rev-vdW-DF2 gives Nb3Te4Se2 in C2/m a formation energy of -0.56 eV per atom. PBE0 predicts that Tl11CuPa4F32 in Cm has a formation energy of -2.95 eV per atom. r2SCAN+rVV10 predicts that LiIn3As2Te2 in P-4m2 has a formation energy of -0.55 eV per atom. DFT (r2SCAN) gives Sc7O6N2 in Fm-3m a formation energy of -3.15 eV per atom.